## intermetallic NiRhCu₈ (P2/m, no. 10)
r2SCAN results
theoretical band gap: 0.0 eV